Crystal, Case, Functional, Remark, Oxygen K-edge photoabsorption cross section at peak 1 of 3 [Mb], Oxygen K-edge photoabsorption cross section at peak 2 of 3 [Mb], Oxygen K-edge X-ray absorption cross section at peak 3 of 3 [Mb]
amorphous InGaZnO4, "O atom (neighbours Ga at 1.96 Å (which has 4 O), Ga at 2.00 Å (4 O), Ga at 2.02 Å (5 O), In at 2.17 Å (5 O); 2.41 Å from the defect) at an O vacancy (charge +2; the missing O was bonded to 1 In, 2 Ga and 1 Zn; nearest metals In at 2.3 Å, Zn at 2.3 Å, Ga at 2.4 Å, Ga at 2.7 Å and Ga at 2.9 Å), 1 eV broadening, energy scale calibrated to ZnO's measured peak", LAK with a full core hole on r2SCAN geometries, not checked against measurements; a learned potential made the glass; includes a lasting rearrangement of the glass, 1.33, 0.87, 0.40